Simulation summary

Formula & Space group & Case & Theory & Remark & Result \\
\hline
AlN (aluminium nitride) & - & complex of a Si substitutional on Al and a Li substitutional on Al, lowest-energy configuration for each charge state & DD-r2SCAN & not checked against measurements & Ω$_{rel}$ for q = -1 with E$_{F}$ at the valence-band maximum -0.5 Å³; relaxation volume (charge state -1, electron reservoir at the CBM) -7.5 Å³; linear strain dependence of the formation energy under in-plane biaxial tension on (001), defect charge -1, Fermi level pinned at the valence band edge -118 meV/%; strain derivative of the defect formation energy for uniaxial stress along [100] (tensile strain positive), charge state -1, E$_{F}$ at the VBM, minimum over defect orientations -55 meV/%; strain coefficient of the formation energy (tension positive) for uniaxial loading along [100] with free lateral relaxation, most positive over orientations, charge -1, Fermi level at E$_{V}$ -34 meV/% \\
the reaction PFO* → PF* + O* on Pt(111) & - & - & rev-vdW-DF2 & this method missed its lab check & transition-state energy relative to the adsorbed reactant 1.90 eV \\
gaseous Si(NH2)2 & - & name: diamidosilicon & binary-encounter-Bethe (BEB) theory on G0W0 levels//ωB97X-D3(BJ) & not checked against measurements & ⟨σ$_{ion}$ v⟩ for Maxwellian electrons at kT_e = 2 eV 4.9e-16 m³/s; ⟨σ$_{ion}$ v⟩ for Maxwellian electrons at kT_e = 3 eV 3.2e-15 m³/s; ⟨σ$_{ion}$ v⟩ for Maxwellian electrons at kT_e = 5 eV 1.7e-14 m³/s; ⟨σ$_{ion}$ v⟩ for Maxwellian electrons at kT_e = 10 eV 7.5e-14 m³/s \\
niobium diffusion along the Σ5 (210)[001] symmetric tilt grain boundary in fcc iridium & - & - & r2SCAN & this method missed its lab check & E$_{seg}$ relative to the most stable bulk Ir site (negative = bound) -0.20 eV \\
rutile tin(IV) oxide & - & Zn substitutional on Sn, charge 0, spin 1, about C2v symmetry, nucleus: O with 2 Sn at 2.03 Å and 1 Zn at 2.08 Å, 2.92 Å from the atom with the most spin, mean of 2 alike & DD-PBE0 on HSE06 geometries & a lower, rearranged state exists & Fermi contact hyperfine coupling a$_{iso}$ of ¹⁷O -2.28 MHz; anisotropic part b of the ¹⁷O hyperfine interaction (A∥ = a$_{iso}$ + 2b) -1.96 MHz; oxygen-17 quadrupole coupling constant (QCC) 6.12 MHz; net unpaired spin inside the atomic Voronoi polyhedron 0.029 electrons \\
zinc-blende AlN co-doped with 2.08% Hf on the cation sublattice and 2.08% C on the anion sublattice & - & zero external stress, random alloy modelled by one Al$_{47}$HfCN$_{47}$ SQS & r2SCAN+rVV10 & - & ECN(C) 3.9; d$_{mean}$(C), bond length 1.946 angstrom \\
pristine TiN(100) surface & - & reaction BCl3 → BCl2* + Cl* (dissociative adsorption), in-plane supercell area 1.16 nm² & transition-state theory on r2SCAN+rVV10 & this method missed its lab check on barriers & log10 of the rate constant in s⁻¹ from the adsorbed state at 100 °C 11.1; log10 of the rate constant in s⁻¹ from the adsorbed state at 200 °C 11.5; log10 of the rate constant in s⁻¹ from the adsorbed state at 300 °C 11.8; log10 of the rate constant in s⁻¹ from the adsorbed state at 400 °C 11.9 \\
Ni$_{3}$Si (trinickel silicide) & Pm$\bar{3}$m & interstitial Re ($\mathrm{Re_{i}}$) diffusion & r2SCAN & - & rhenium Bader net charge in the minimum-energy state 0.06 e; magnetic moment of Re in the lowest-energy state 0.55 μB; ground-state relaxation volume 24.4 Å³; shortest Re-Ni distance in the lowest-energy state 2.52 angstrom; shortest Re-Si distance in the lowest-energy state 2.57 angstrom \\